| compound | case | method | QTAIM charge of the reacting Zn atom in the transition state [e] | QTAIM charge of the reacting F atom in the transition state [e] | QTAIM charge of the reacting S atom in the transition state [e] | QTAIM charge of the reacting Cl atom in the transition state [e] |
|---|---|---|---|---|---|---|
| (110) surface of ZnF2 | ligand transfer F* + SOCl2 → Cl* + SOFCl, which hands Cl to a top Zn atom (originally bonded to 5 F), periodic surface cell, 1.65 nm² in area | r2SCAN+rVV10 | 1.45 | -0.66 | 1.96 | -0.55 |